Computed values

crystal	case	method	remark	result
reaction Ru(tmm)(CO)3* → Ru(CO)3* + tmm* on Ru(0001) precovered with 10.1 O per nm²	1.59 nm² cell, tmm: trimethylenemethane	rev-vdW-DF2	this method missed its lab check on clean surfaces' barriers; the barrier may be far too high, as the path may not begin at the reactant's lowest pose; DFT didn't follow the whole path	barrier height from the adsorbed reactant to the transition state 1.76 eV; transition-state energy relative to the gas-phase reactant 0.31 eV
the reaction MoO2F* → MoO2* + F* on Mo(321)	-	RPBE//rev-vdW-DF2	-	barrier height from the adsorbed reactant to the transition state 0.33 eV
the reaction CH3C(CH3)CH3* → CH3C(CH2)CH3* + H* on Mo/N-terminated β-Mo2N(001)	-	r2SCAN+rVV10//rev-vdW-DF2	the same calculation in rev-vdW-DF2 missed its lab check	barrier height from the adsorbed reactant to the transition state 0.42 eV
surface reaction CH3N(C)CH3_ads → CH3N(C)CH2_ads + H_ads on single-crystal Rh(111)	-	r2SCAN+rVV10//rev-vdW-DF2	the same calculation in rev-vdW-DF2 missed its lab check; the slab's lower magnetic state isn't used	barrier height from the adsorbed reactant to the transition state 1.16 eV